Simulation summary

* Ru(10-10) (clean surface), ordered monolayer of the carboxylic acid C13H26O2 (R-COOH → RCOO* + ½ H2, R = dodecyl): optB88-vdW on rev-vdW-DF2 geometries (remark: not checked against measurements; a small difference, which magnifies errors) reaction energy per added molecule (on going from 3.49 to 4.36 per nm², negative if favourable) -3.7 eV
* amorphous indium gallium zinc oxide with an atomic ratio of In:Ga:Zn = 2:3:1, In atom (bonded to 5 O; 3.16 Å from the defect) at an O vacancy holding one H (charge +1; as H on metal; the missing O was bonded to 1 In, 1 Ga and 1 Zn; nearest metals In at 1.7 Å, Zn at 2.1 Å, Ga at 2.4 Å, In at 3.2 Å and In at 3.4 Å): HSE06 on r2SCAN geometries (remark: such values missed their lab check, which had only other elements; a learned potential made the glass; includes a lasting rearrangement of the glass; the sign means little, as η is near 1) quadrupole coupling C_Q of ¹¹⁵In -149 MHz
* adsorbed I on PF3-precovered (2.9 nm⁻²) Ni-terminated δ-Ni2Si(100) (cell axes ordered b < a < c), in-plane cell area 1.05 nm²: rev-vdW-DF2 shortest bond from adsorbate I to surface Ni 2.56 Å
* amorphous In-Zn-O with In:Zn = 2:1, O atom (bonded to 3 In and 1 Zn; to 4 In and 1 Zn without the defect; 4.00 Å from the defect) at an O vacancy holding two H (charge +2; as one H on metal and a hydroxyl; the missing O was bonded to 2 In and 2 Zn; nearest metals Zn at 2.2 Å, In at 2.2 Å, Zn at 2.3 Å, In at 2.6 Å and In at 2.9 Å): HSE06 on r2SCAN geometries (remark: such values missed their lab check; a learned potential made the glass; includes a lasting rearrangement of the glass) quadrupole coupling C_Q of ¹⁷O -1.70 MHz
* hydroxylated m-HfO2(-111) slab with 2.3 singly coordinated and 2.3 bridge-bonded OH groups per nm² of surface, Al atom (in C3H7AlO; bonded to O, and to 3 O of the surface) of the adsorbed product of the step O-H* + O-AlMe(OiPr)* → (O)2Al(OiPr)* + CH4 (earlier: AlMe2(OiPr) monomer binds at O-H and loses Me as CH4), areal coverage of 0.76 per square nanometer: HSE06 ΔSCF on r2SCAN+rVV10 geometries (remark: not checked against measurements; the product may have lower forms) core-level Al 2p3/2 binding-energy shift (relative to Al bonded to O and 2 C in gaseous AlMe2(OiPr)) -0.78 eV
* amorphous In-Ga oxide (In:Ga = 3:1), O atom (bonded to 2 In and 2 Ga; 3.26 Å from the defect) at an O vacancy (charge 0; the missing O was bonded to 2 In and 1 Ga; nearest metals In at 1.6 Å, Ga at 1.6 Å, In at 2.3 Å, In at 3.2 Å and Ga at 3.5 Å): LAK on r2SCAN geometries (remark: such values missed their lab check; a learned potential made the glass) quadrupole coupling C_Q of ¹⁷O 2.73 MHz
* TaSi2 in P6222, Nb migration by the interstitial mechanism: PBEsol on r2SCAN geometries (remark: not checked against measurements) migration barrier (along [001]) 0.96 eV, migration barrier (in all three dimensions) 1.12 eV, solution energy at the highest saddle (against bulk Nb) 6.35 eV
* W diffusion along the Σ5 (210)[001] symmetric tilt grain boundary in bcc Mo: r2SCAN meta-GGA (remark: this method missed its lab check; may depend on the cell's width) segregation energy from its most stable site in bulk Mo (negative if bound) -0.01 eV